First-principles data

1. Si(100)-(2×1):H with one H on each dimer atom, etch step H2O2(g) → H2O (near the surface, with no covalent bond to it) + O (on the site's own Ge and its neighbour Si), with the surface's Ge-Si (the named bond) parted (the first reaction of H2O2 near the Ge-Si dimer bond of (*Si)2(*SiH)GeH; Ge in place of the reacting Si atom), 1.18 nm² cell: ωB97M-V//r²SCAN+rVV10 (remark: not checked against measurements) adsorption energy before reaction (negative if bound) -0.24 eV, reaction energy (from the separated reactants to the product) -4.74 eV
2. β-Si<sub>3</sub>N<sub>4</sub>(0001) surface with 6.0 NH<sub>2</sub> and 6.0 NH groups per nm², etch step (*N)2(*NH)SiF + H2(g) → (*N)2SiHF···*NH2 (H2 adding across the Si-N back bond (to *NH)), 1.50 nm² cell: ωB97M-V//r²SCAN+rVV10 (remark: not checked against measurements) adsorption energy before reaction (negative if bound) -0.04 eV, reaction energy (from the separated reactants to the product) 1.79 eV
3. hydroxylated α-quartz SiO<sub>2</sub>(0001) (9.7 geminal silanols/nm²), etch step (*O)SiF3 + H2S(g) → *OH + SiF3(SH)(g) (H2S breaking the last Si-O back bond; once the site has reacted with 1 HF), 1.44 nm² cell: HSE06-D3(BJ)//r²SCAN+rVV10 with a ωB97M-V cluster correction (remark: not checked against measurements) adsorption energy before reaction (negative if bound) -0.44 eV, reaction energy (from the separated reactants to the separated products) 0.72 eV, reaction energy (from the separated reactants to the adsorbed products, before desorption) 0.32 eV, desorption energy of the gaseous product 0.40 eV
4. LaF3(0001), ligand transfer F* + BCl3 → Cl* + BFCl2, which hands Cl to a top La atom (originally bonded to 9 F), 1.33 nm² cell: rev-vdW-DF2//r²SCAN+rVV10 (remark: not checked against measurements) adsorption energy before reaction (negative if bound) -1.07 eV, reaction energy (from the separated reactants to the separated products) -0.66 eV, reaction energy (from the separated reactants to the adsorbed products, before desorption) -1.01 eV, desorption energy of the gaseous product 0.35 eV
5. bare TiO<sub>2</sub> anatase (101), etch step CF4(g) → CF3 (on 1 O) + F (on 1 Ti) (CF4 breaking its C-F bond), 1.16 nm² cell: rev-vdW-DF2//r²SCAN+rVV10 (remark: not checked against measurements) adsorption energy before reaction (negative if bound) -0.19 eV, reaction energy (from the separated reactants to the product) -1.14 eV
6. H/AlN(0001), reaction GaCl3(g) + H* → GaCl2* + HCl(g) (exchange with a surface group; the molecule's Cl atom bonds to the surface group's H atom, and the rest of the molecule stays on the surface) at a surface Al atom, H on three top atoms in four, 1.00 nm² cell: rev-vdW-DF2//r²SCAN+rVV10 (remark: not checked against measurements) adsorption energy before reaction (negative if bound) -1.93 eV
7. otherwise H-covered 4H-SiC(11-20), reaction C3H8(g) → CH(CH3)2* + H* (dissociative adsorption; CH(CH3)2 goes to the Si atom and H to the C atom) at two bonded surface atoms (bare Si and bare C), 1.07 nm² cell: rev-vdW-DF2//r²SCAN+rVV10 (remark: not checked against measurements) adsorption energy before reaction (negative if bound) -0.40 eV, reaction energy (from the separated reactants to the product) -2.24 eV
8. Si0.5Ge0.5(100)-(2×1), with one H on each dimer atom, etch step (*Si)2(*SiH)GeH + HF(g) → (*Si)2GeHF + *SiH2 (HF breaking the Ge-Si dimer bond), at a site where one Ge atom starts bonded to H at 1.54, Si at 2.40, Si at 2.41, Si at 2.44 Å, 1.22 nm² cell: rev-vdW-DF2//r²SCAN+rVV10 (remark: not checked against measurements; one random arrangement of the alloy) adsorption energy before reaction (negative if bound) -0.13 eV, reaction energy (from the separated reactants to the product) -0.36 eV
9. hydroxylated monoclinic HfO2(001), with 7.6 bridging OH per nm², etch step *Hf + *OH + HCl(g) → *Hf-Cl + H2O(g) (HCl turning OH into H2O), 1.06 nm² cell: HSE06-D3(BJ)//r²SCAN+rVV10 (remark: not checked against measurements) adsorption energy before reaction (negative if bound) -0.40 eV, reaction energy (from the separated reactants to the separated products) -0.06 eV
10. hydrogen-passivated germanium (110) surface outside the reaction site, reaction Sb(CH3)3(g) → Sb(CH3)2* + CH3* (dissociative adsorption) at two bonded surface atoms (bare Ge and bare Ge), 1.36 nm² cell: HSE06-D3(BJ)//r²SCAN+rVV10 (remark: not checked against measurements) adsorption energy before reaction (negative if bound) -1.44 eV, reaction energy (from the separated reactants to the product) -2.46 eV
11. non-crystalline HfOF<sub>2</sub>, ligand transfer F* + AlCl(CH3)2 → CH3* + AlFCl(CH3), which hands CH3 to a top Hf atom (originally bonded to 6 F), 1.39 nm² cell: RPBE//r²SCAN+rVV10 (remark: not checked against measurements; one site of one small amorphous model) adsorption energy before reaction (negative if bound) -0.46 eV, reaction energy (from the separated reactants to the separated products) 0.50 eV, reaction energy (from the separated reactants to the adsorbed products, before desorption) -0.62 eV, desorption energy of the gaseous product 1.12 eV